Q: What does HSE06 give for interstitial Ag in monoclinic HfO2 (space group P21/c) (net spin 0 μB at charge +3 and 1 μB at charge +2)?
A: The (+3/+2) triple donor level above the valence band is 1.09 eV and the (+3/+2) triple donor level below the conduction band is 4.63 eV.

Q: What does LDA give for polar orthorhombic (Pca21) HfO2 with Sr on 3.12% of the cation sites and compensating vacancies on 1.56% of the O sites ((001) film at +3% biaxial strain, one quasi-random Hf31SrO63 cell, single domain, axis 1 the long one and 3 along the polarization as counted from fluorite) (remark: not checked against measurements)?
A: The C44 is 83 GPa, the C55 is 61 GPa and the C66 is 98 GPa.

Q: What does transition-state theory on optB88-vdW//r2SCAN+rVV10 give for the reaction O-H* + Ru(EtCp)2 → O-Ru(EtCp)* + EtCpH (Ru(EtCp)2 = bis(ethylcyclopentadienyl)ruthenium) on methylated amorphous SiO2 with 2.8 × 10¹⁴ Si-CH3/cm² and 1.4 × 10¹⁴ OH/cm² (SiOCH model) (1.45 nm² cell, gas at 10 Pa) (remark: not checked against measurements; one patch of a glass that a learned potential made; the slab may have a lower form)?
A: The EA (Arrhenius) for volatile product desorption at 250 °C is 1.59 eV and the log10 of the desorption rate constant of the gaseous product in s⁻¹ at 250 °C is 3.9.

Task: estimate the ωB97M-V//r2SCAN+rVV10 result for HNMe2 adsorbed on fluorinated rutile TiO2(110), with 5.2 terminal F and 5.2 bridging F per nm² (coverage 0.87 per nm², intact) (remark: not checked against measurements; depends on the slab's thickness; the surface is metastable, as it has a lower form).
Answer: adsorption energy, defined as E(adsorbate/surface) − E(surface) − E(free adsorbate) -0.81 eV

Task: estimate the HSE06-D3(BJ)//r2SCAN+rVV10 result for the reaction AsH2* + H* → AsH* + H2(g) (elimination from an adsorbed fragment; the group's H leaves with the other site's H) at two bonded surface atoms (Si-AsH2 and Si-H) on otherwise hydrogen-terminated Si(110) surface (1.25 nm² cell) (remark: not checked against measurements; a spin crossing wasn't calculated; the path's product lies well above the lowest).
Answer: reverse barrier height measured from the adsorbed product state 0.07 eV

Task: estimate the r2SCAN-D4//ωB97X-D3(BJ) result for F⁻ production by DEA to gas-phase HfHF3 with HfHF2 as the neutral fragment (remark: not checked against measurements).
Answer: thermodynamic threshold (T = 0 K) 3.82 eV

Q: What does PBEsol give for IrAl (CsCl prototype), Σ3 (111)[1-10] symmetric tilt grain boundary, Ti on Al site (one solute atom per 0.62 nm²) (remark: not checked against measurements)?
A: The ΔE_seg for the lowest-energy segregation site, bulk IrAl substitutional reference (negative = attractive) is -0.85 eV.

Task: estimate the ωB97M-V/C-PCM//B3LYP-D4 result for the aqueous oxidation of the Si-Si bond of SiH2(OH)-SiH2CH3 (a cluster model of carbon-doped silicon) by H2O2 (3 further explicit waters, etchant at 1 mol/L, multistep oxidation) (remark: this method missed its lab check; the change with temperature is unreliable).
Answer: base-10 logarithm of the per-bond Eyring rate in s⁻¹ at 80 °C and an etchant concentration of 1 mol L⁻¹ -5.6

Task: estimate the HSE06-D3(BJ)//r2SCAN+rVV10 result for the reaction N-AlCl2* + H → N-AlCl* + HCl (ligand's removal by a hydrogen atom; following N-H* + AlCl3 → N-AlCl2* + HCl; the grafted Al is bonded to one N and two NH2 of the surface) on AlN(10-10), with one NH2 on each top Al and one H on each top N (0.93 nm² cell) (remark: not checked against measurements).
Answer: adsorption energy before reaction (negative if bound) -0.04 eV, E(separated products) − E(separated reactants) 0.94 eV, reaction energy from separated reactants to adsorbed products, before desorption 0.74 eV and energy cost of desorbing the gaseous product from the surface 0.20 eV

Task: estimate the PBEsol on rescaled r2SCAN geometries result for a free-standing 0.61 nm diameter [100] nanowire of niobium phosphide (NbP) (space group I41md, tetragonal) (6 atoms per repeat, as Nb3P3) (remark: this method missed its lab check on elements' work functions).
Answer: work function 4.23 eV

Task: estimate the PW6B95-D3(BJ)//ωB97X-D3(BJ) result for the product complex of the gas-phase ligand exchange WOCl4 + AlH3 → WH(O)Cl3 + AlH2Cl (singlet) (remark: not checked against measurements).
Answer: 298 K enthalpy referenced to the isolated reactants -173.2 kJ mol⁻¹

Task: estimate the r2SCAN result for iridium incorporated on the aluminum sublattice (Ir_Al) in sapphire (Al2O3) (net spin 0 μB at charge 0 and 1 μB at charge -1) (remark: such energies were too low in their lab check).
Answer: vertical defect-to-conduction-band transition energy, initial charge -1 3.34 eV and vertical optical emission energy, defect to valence band, charge -1 before capture 3.81 eV

Q: What does r2SCAN give for vacancy-mediated magnesium diffusion on the copper sublattice in Cu (space group Fm-3m, cubic) (path: the lowest for long-range travel) (remark: the same calculation in PBEsol missed its lab check)?
A: The lowest eigenvalue of the saddle-point elastic dipole tensor relative to the orientation-averaged ground state (positive for lattice expansion) is -1.4 eV, the second-largest eigenvalue of the migration dipole tensor P_sad − ⟨Pgs⟩, ground state averaged over its orientations, positive sign for dilation is 0.5 eV and the ΔP_max, largest principal elastic dipole of the transition state after subtracting the orientation-averaged ground-state dipole (positive for dilatation of the crystal) is 5.9 eV.

Task: estimate the binary-encounter-Bethe (BEB) theory on Hartree-Fock orbitals with an ωB97M-V threshold result for gaseous Ta(NEtMe) (name: (ethylmethylamido)tantalum) (remark: not checked against measurements; its ionization threshold is unsure; Hartree-Fock's electronic state may differ from DFT's).
Answer: electron-impact TICS at 8 eV 0.508 Å², electron-impact TICS at 10 eV 1.78 Å², electron-impact TICS at 12 eV 3.13 Å², electron-impact TICS at 15 eV 5.03 Å², electron-impact TICS at 20 eV 8.45 Å² and electron-impact TICS at 30 eV 12.9 Å²

Q: What does r2SCAN+rVV10 give for perovskite-type SrTiO3 ((001) film clamped to the lattice of BaSnO3, space group Ima2, pseudocubic axes a ≤ b) (remark: this method missed its lab check; the cell is polar, so this may be a frozen ferroelectric's response; r2SCAN+rVV10 missed a lab check of how strain shifts anatase's soft mode; omits the quantum motion that keeps real SrTiO3 non-polar)?
A: The soft-mode frequency along the a axis is 92 cm-1, the soft TO mode frequency for E ∥ b is 92 cm-1, the frequency of the c-polarised soft phonon is 146 cm-1, the a-axis soft-mode contribution normalized to the a-axis ionic dielectric constant is 0.23, the ratio of the soft-mode dielectric strength to the ionic permittivity along b is 0.23 and the fraction of the c-axis ionic permittivity due to the soft mode is 0.23.

Q: What does r2SCAN-D4//ωB97X-D3(BJ) give for the gas-phase ion-pair formation e⁻ + Si(OMe)3(StBu) → Si(OMe)3⁺ + StBu⁻ + e⁻ (remark: not checked against measurements)?
A: The thermodynamic threshold (T = 0 K) is 8.11 eV.